Calculated properties

formula	space group	system	functional	DOS within ~0.2 eV of E_F [states/eV per atom]
barium silicide(10-11)	P6/mmm, No. 191	8.7 Å thick layer	PBEsol	0.436
Au3Sb2(11-20)	R-3m, No. 166	5.9 Å thick layer	vdW-DF3-opt1	0.500
Zr3PtNi2Zn3	P-62m, No. 189	-	HISS	0.506
Ni2AuZn(100)	I-4m2, No. 119	7.5 Å thick layer	MGGAC	1.073